At the DFT-LDA level, a S atom occupying a F lattice site (S_F) in elpasolite cesium sodium yttrium fluoride (Fm-3m) (doped with 8.33% sulfur) shows a net spin moment of the cell of 1 μB and a largest spin moment on one atom of 0.516 μB.